Calculated properties

K3Ca2PdO6 (space group C2/m)
functional: r2SCAN
avg. Bader charge (K): 0.81 e
avg. Bader charge (Ca): 1.55 e
avg. Bader charge (Pd): 1.52 e
avg. Bader charge (O): -1.18 e

RbKAs3 (space group Fmmm)
functional: r2SCAN+rVV10
CBM effective mass: 0.65 m₀